Computed values

Formula	Space group	Theory	Remark	Highest phonon wavenumber at q = 0 (without LO–TO splitting) [cm⁻¹]
hafnium zirconate (HfZrO₄)	P4̄m2	GGA-PBE	without LO-TO splitting	637